DFT results

rhombohedral barium titanate [R3m, No. 160], K at the Ti position
functional: DFT-r2SCAN
Bader charge of the K atom in charge state +1: 0.81 e
Bader charge of the K atom in charge state -1: 0.79 e
Bader charge of the K atom in charge state -3: 0.76 e

GaAl₃P₄ [P-43m], K substitutional on Al (K_Al), an ordered alloy
functional: DFT-r2SCAN
Bader charge of the K atom in charge state 0: 0.73 e
Bader charge of the K atom in charge state -2: 0.71 e

hafnium orthosilicate [I4₁/amd], K substitutional on Hf (K_Hf)
functional: DFT-r2SCAN
Bader charge of the K atom in charge state +1: 0.81 e
Bader charge of the K atom in charge state -3: 0.81 e

tantalum(V) nitride [Cmcm], K substitutional on Ta (K_Ta), on the 8f site with 6 N neighbours at a mean 2.09 Å
functional: DFT-r2SCAN
Bader charge of the K atom in charge state +4: 0.80 e
Bader charge of the K atom in charge state +3: 0.77 e
Bader charge of the K atom in charge state +2: 0.76 e
Bader charge of the K atom in charge state -2: 0.77 e
Bader charge of the K atom in charge state -4: 0.72 e

cubic Sc2O3 [Ia-3], K on Sc's site, on the 8a site with 6 O neighbours at a mean 2.12 Å
functional: DFT-r2SCAN
Bader charge of the K atom in charge state -2: 0.78 e